DFT results

According to DFT (r2SCAN), V5Si (Cmmm) (remark: the magnetic order is undecided) has a net magnetic moment of 0.00 μB/atom.
According to r2SCAN+rVV10, YNbB4 (P6/mmm) has a net magnetic moment of 0.00 μB/atom.
According to r2SCAN+rVV10, YAgIn2 (I4/mmm) has a net magnetic moment of 0.00 μB/atom.
According to r2SCAN+rVV10, AgCuSnTe3 (P2_1/m) has a net magnetic moment of 0.00 μB/atom.
At the HSEsol level, cubic potassium metatantalate shows a net magnetic moment of 0.00 μB/atom.
At the DFT (r2SCAN) level, CsGdMgTe3 (Cmcm) shows a net magnetic moment of 0.00 μB/atom.
At the DFT (r2SCAN) level, LaTaSi (P4/nmm) shows a net magnetic moment of 0.00 μB/atom.
At the DFT (r2SCAN) level, Li2CdSiO4 (Pnma) shows a net magnetic moment of 0.00 μB/atom.
According to r2SCANh, LuY17Bi6O36 (P1) has a net magnetic moment of 0.00 μB/atom.
According to DFT (r2SCAN), BiAl(BO3)2 (C2) has a net magnetic moment of 0.00 μB/atom.
According to DFT (r2SCAN), LiLaTl (P-62m) has a net magnetic moment of 0.00 μB/atom.
According to DFT (r2SCAN), Ca2TiO4 (I4/mmm) has a net magnetic moment of 0.00 μB/atom.
According to DFT (r2SCAN), praseodymium scandium oxide (PrScO3) (Pnma) (remark: 4f moments left out) has a net magnetic moment of 0.00 μB/atom.
According to DFT (r2SCAN), BaNd2O4 (Pnma) (remark: 4f moments left out) has a net magnetic moment of 0.00 μB/atom.
According to DFT (PBEsol), Y4Al2N (I4/mmm) has a net magnetic moment of 0.00 μB/atom.
According to DFT (r2SCAN), HfZr2SnO8 (P2) has a net magnetic moment of 0.00 μB/atom.
According to r2SCAN+rVV10, La2Ni2Ag (Cmmm) has a net magnetic moment of 0.00 μB/atom.
According to DFT (r2SCAN), Sr8Pd23RuO32 (I-4m2) (remark: the magnetic order is undecided) has a net magnetic moment of 0.03 μB/atom.
According to r2SCAN+rVV10, Ti5Rh6In (P2/m) has a net magnetic moment of 0.00 μB/atom.
At the revTPSS level, Y5Ge4 (Pnma) shows a net magnetic moment of 0.00 μB/atom.
According to DFT (r2SCAN), rocksalt lithium hydride has a net magnetic moment of 0.00 μB/atom.
According to DFT (r2SCAN), NaLaAgSi3 (Fmmm) has a net magnetic moment of 0.00 μB/atom.
According to r2SCAN+rVV10, Pt3TlAs (P4/nmm) has a net magnetic moment of 0.00 μB/atom.
According to DFT (r2SCAN), ScAg2Cd (Fm-3m) has a net magnetic moment of 0.00 μB/atom.
At the DFT (r2SCAN) level, Mg4Zr (C2/m) shows a net magnetic moment of 0.00 μB/atom.
At the DFT (r2SCAN) level, MnIr2Zn (Fm-3m) shows a net magnetic moment of 0.00 μB/atom.
At the revTPSS level, B19 MoIr shows a net magnetic moment of 0.00 μB/atom.
According to DFT (r2SCAN), 2H-YCuO2 has a net magnetic moment of 0.00 μB/atom.
According to DFT (r2SCAN), La2IrPd3Ge4 (P4mm) has a net magnetic moment of 0.00 μB/atom.
According to DFT (r2SCAN), Cs2MnAs2 (Ibam) (remark: the magnetic order is undecided) has a net magnetic moment of 0.60 μB/atom.
At the hybrid DFT (HSE06) level, Mg2NCl (R-3m) shows a net magnetic moment of 0.00 μB/atom.
According to DFT (r2SCAN), MgHgSe2 (I-42d) has a net magnetic moment of 0.00 μB/atom.